We ran r²SCAN on Co substituting for Ru at the (10-11) coherent twin boundary in hexagonal elemental ruthenium in No. 194 and found that its Co magnetic moment at the tighter site in the fault plane is 1.46 μ_B and its magnetic moment of Co far from the fault is 1.57 μ_B.